Simulation summary

bilayer TaSe2I2
functional: r²SCAN+rVV10
remark: this method failed a lab check: work of separation
work of separation: 0.221 J/m²

interface between Cd3Pt and a-HfSiO4
functional: r²SCAN
remark: a learned potential made the glass; this method failed a lab check: effective work function on HfO₂
effective work function: 4.12 eV

LiH(100) [Fm-3m]/Ba2ZrO4(001) [I4/mmm], fit 2
functional: r²SCAN+rVV10
work of separation: 0.721 J/m²
shortest distance across: 1.91 Å
interface dipole: 1.29 eV

Pm-3m SrTiO3(100) on Fd-3m Ge(100)
functional: r²SCAN+rVV10 with HSE06 band edges
valence offset (film less substrate): -3.10 eV
conduction offset (film less substrate): -0.438 eV

ZrGe(110) [Pnma]/TaN(100) [Fm-3m]
functional: r²SCAN+rVV10
work of separation: 2.01 J/m²
shortest distance across: 2.17 Å
contact potential: 0.678 eV

YAlO3(100) with a NiAl(110) overlayer
functional: r²SCAN+rVV10
spacing: 1.89 Å

amorphous SiO2/HfO2 interface modified by an oxide layer of 75 at.% Ra and 25 at.% Ce on a cation basis
functional: r²SCAN
remark: a learned potential made the glass
threshold shift: -0.999 V
added thickness: 3.56 Å
energy per cation from its crystalline oxide: -0.898 eV

YCu6Ge2 (space group P4/mmm), (001)-oriented surface
functional: r²SCAN
work function: 3.0 eV

AlInAs2(100) [P-4m2] [zincblende (110)] covered by CdSnAs2(110) [I-42d]
functional: r²SCAN+rVV10 with HSE06 band edges
valence offset (film less substrate): 0.271 eV
conduction offset (film less substrate): -0.935 eV

Fm-3m Pd(100) on P63mc InN(11-20), fit 4
functional: r²SCAN+rVV10 with HSE06 band edges
remark: this method failed a lab check: a barrier's change between two metals on one substrate
electron barrier: -0.514 eV
hole barrier: 1.20 eV

Ti2AlN(0001) [P63/mmc]/GdNbO4(110) [C2/c]
functional: r²SCAN+rVV10
shortest distance across: 1.94 Å
interface dipole: 3.53 eV

ScS(100) [Fm-3m]/In(001) [I4/mmm]
functional: r²SCAN+rVV10
work of separation: 0.892 J/m²
shortest distance across: 3.03 Å
contact potential: -1.22 eV

Cu(111) [Fm-3m] contact on In4Te3(010) [Pnnm]
functional: r²SCAN+rVV10 with HSE06 band edges
remark: this method failed a lab check: a barrier's change between two metals on one substrate
electron barrier: 0.130 eV
hole barrier: 0.336 eV

CuGaS2(110) [I-42d] covered by LiAlGe(110) [F-43m]
functional: r²SCAN+rVV10 with HSE06 band edges
valence offset (film less substrate): 1.05 eV
conduction offset (film less substrate): -0.806 eV

P63mc ZnS(10-10) [4H polytype] on P4/nmm Bi2OS2(001)
functional: r²SCAN+rVV10 with HSE06 band edges
valence offset (film less substrate): -0.828 eV
conduction offset (film less substrate): 1.67 eV

Nb3B2(100) [P4/mbm]/Pd13Te3(100) [Fd-3m]
functional: r²SCAN+rVV10
work of separation: 4.62 J/m²
shortest distance across: 2.18 Å
contact potential: -0.745 eV

Ba2ZnN2(001) [I4/mmm] covered by Xe(100) [Fm-3m], fit 2
functional: r²SCAN+rVV10 with HSE06 band edges
valence offset (film less substrate): -6.42 eV
conduction offset (film less substrate): -0.631 eV

TiS2(0001) [P-3m1]/ScVO4(100) [I41/amd]
functional: r²SCAN+rVV10
work of separation: 0.320 J/m²
shortest distance across: 2.92 Å
interface dipole: -0.160 eV

LaCu2(10-11) [P6/mmm]/SmSI(0001) [R-3m]
functional: r²SCAN+rVV10
remark: this method failed a lab check: work of separation
work of separation: 0.447 J/m²

TeO2(110) [P41212] covered by La2O3(0001) [P-3m1]
functional: r²SCAN+rVV10 with HSE06 band edges
valence offset (film less substrate): -0.419 eV
conduction offset (film less substrate): 0.730 eV

Co2Si(100) [Pnma] contact on Rb2PtS2(001) [Immm], fit 2
functional: r²SCAN+rVV10 with HSE06 band edges
remark: this method failed a lab check: a barrier's change between two metals on one substrate
electron barrier: 0.748 eV
hole barrier: 1.66 eV

Ag(100) [Fm-3m]/CaTe(100) [Fm-3m]
functional: r²SCAN+rVV10
remark: this method failed a lab check: work of separation
work of separation: 0.828 J/m²

ZrS2(0001) [P-3m1]/MoSe2(0001) [P63/mmc]
functional: r²SCAN+rVV10
work of separation: 0.275 J/m²
shortest distance across: 3.49 Å
interface dipole: 0.127 eV

P4/mmm TiAl(001) on Pnma PtSi(011)
functional: r²SCAN+rVV10
work of separation: 3.81 J/m²
shortest distance across: 2.39 Å
contact potential: -0.296 eV